First-principles data

Task: estimate the ωB97M-V/SMD//B3LYP-D4 result for the aqueous cleavage of the Ga-N bond of Ga(OH)F(H2O)-NHGa(OH)2(H2O) (a cluster model of GaN) by HF with H3O⁺ (3 further explicit waters, etchant at 1 mol/L, its parts already together, a path on which the metal first binds the new group) (remark: this method missed its lab check; in ωB97M-V/SMD it lies below a neighboring minimum, so is no barrier from that side; includes the metal's uptake of water; the metal may hold too few waters; forms with a further bridge, which can be much lower, were left out).
Answer: free energy of the Ga–F bond-forming transition state TS1 relative to the isolated reactants at 25 °C -42.9 kJ mol⁻¹